Calculated properties

At the r²SCAN level, the V_In^{0} defect (6-fold site) in Cu2In3 in P-3m1 (supercell of 30 atoms, under indium-rich conditions) shows a formation energy of 0.48 eV. According to HSE, the N_i^{0} defect in Y2IrGa in P4/mmm (32-atom simulation cell, with respect to the elemental phases) (remark: doubtful: it includes the strain energy of another functional's geometry) has a formation energy of -1.62 eV. At the r²SCAN level, the Pt_Ni^{0} defect (site 2 of 2) in PtNi2Ga in I-4m2 (32-atom simulation cell, with respect to the elemental phases) shows a formation energy of 0.23 eV. At the r2SCAN+D4 level, a neutral F vacancy (2-fold site) in CsRbTeF6 in P3 (27-atom cell, from the pure elements) shows a formation energy of 4.27 eV. At the WC level, the V_Pt^{0} defect (site 2 of 4) in Mg2Pt9Ga in P4/mmm (24-atom simulation cell, with respect to the elemental phases) (remark: doubtful: it includes the strain energy of another functional's geometry) shows a formation energy of 1.72 eV. At the r²SCAN level, the In_Sb^{0} defect (site 3 of 5) in InSb5Te9 in P3m1 (45-atom simulation cell, with respect to the elemental phases) (remark: doubtful: it includes the strain energy of another functional's geometry) shows a formation energy of -0.64 eV. At the HSE level, the V_Te^{0} defect (site 1 of 3) in Ge6SSe2Te3 in P1 (24-atom simulation cell, with respect to the elemental phases) (remark: doubtful: it includes the strain energy of another functional's geometry) shows a formation energy of 2.15 eV. At the vdW-DF3-opt2 level, the B_i^{0} defect in MgPt5Ag2 in C2/m (32-atom simulation cell, with respect to the elemental phases) (remark: doubtful: it includes the strain energy of another functional's geometry) shows a formation energy of -0.63 eV.